Computed values

Crystal, Symmetry, Method, Formation enthalpy [eV atom⁻¹], measured
Al4Ta11, "P2/m, #10", r²SCAN, -0.22, -
CoLuSi, "Pnma, #62", r²SCAN, -0.71, -
F6K2NaPu, "P21/c, #14", r²SCAN+U, -3.43, -
sodium dineptunate, "P21/c, #14", r²SCAN, -2.84, Na2Np2O7 (phase not stated): formation enthalpy -2894 kJ/mol (298.15 K)